Computed values

crystal  space group  expt.  method  result
rhombohedral Hg2NiO6W  R3  -  r2SCAN+U  density 8.58 g/cm3; formation energy with respect to competing phases 231 meV atom⁻¹
Co3FeO4(OH)4  Cm  -  DFT-r2SCAN  density 5.24 g/cm3; formation energy with respect to competing phases 32 meV atom⁻¹; cohesive energy 4.44 eV per atom
cubic CdMg3Se4  P-43m  -  r2SCAN+rVV10  density 3.91 g/cm3; formation energy with respect to competing phases 19 meV atom⁻¹; cohesive energy 3.47 eV per atom
monoclinic CsFe2O16P5  Pc  -  r2SCAN+U  density 3.20 g/cm3; formation energy with respect to competing phases -11 meV atom⁻¹
triclinic BaO7S2  P-1  -  DFT-PBE  density 2.41 g/cm3; formation energy with respect to competing phases -5 meV atom⁻¹; cohesive energy 4.78 eV per atom
rhombohedral BiLaMn2O6  R32  -  DFT-r2SCAN  density 7.74 g/cm3; formation energy with respect to competing phases 43 meV atom⁻¹; cohesive energy 5.29 eV per atom; DOS at the Fermi level 0.12 per eV per atom
cubic SiTaTc2  Fm-3m  -  DFT-r2SCAN  density 11.63 g/cm3; cohesive energy 6.82 eV per atom; DOS at the Fermi level 0.56 per eV per atom
orthorhombic B2CeNiOs2  Cmmm  -  DFT-r2SCAN  density 13.14 g/cm3; formation energy with respect to competing phases -21 meV atom⁻¹; cohesive energy 6.70 eV per atom; DOS at the Fermi level 0.44 per eV per atom
orthorhombic PtSc2Si  Amm2  -  DFT-r2SCAN  density 6.99 g/cm3; formation energy with respect to competing phases 12 meV atom⁻¹; cohesive energy 5.69 eV per atom; DOS at the Fermi level 0.45 per eV per atom
tetragonal MnO4W  I41md  MnO4W (huebnerite, P2/c): density = 7.1 g/cm³  r2SCAN+U  density 7.17 g/cm3; formation energy with respect to competing phases 95 meV atom⁻¹
La2Bi2Ti3O12  I4/mmm  -  DFT-r2SCAN  density 7.12 g/cm3; formation energy with respect to competing phases 2 meV atom⁻¹; cohesive energy 6.17 eV per atom
CoCrAs2S2  P21  -  DFT-r2SCAN  density 5.65 g/cm3; cohesive energy 3.81 eV per atom
pyrochlore Cd2O7Sb2  -  -  DFT-r2SCAN  density 7.06 g/cm3; formation energy with respect to competing phases -56 meV atom⁻¹; cohesive energy 4.01 eV per atom
tetragonal CoFI4Lu  P-42c  -  r2SCAN+U  density 4.59 g/cm3; formation energy with respect to competing phases 40 meV atom⁻¹
monoclinic CuFeS2  P21/c  CuFeS2 (tetragonal, I-42d): density = 4.2 g/cm³ (298 K)  DFT-r2SCAN  density 4.13 g/cm3; formation energy with respect to competing phases 30 meV atom⁻¹; cohesive energy 4.13 eV per atom
cubic Eu2H6NaRe  Fm-3m  -  DFT-r2SCAN  density 7.38 g/cm3; formation energy with respect to competing phases 36 meV atom⁻¹; cohesive energy 3.17 eV per atom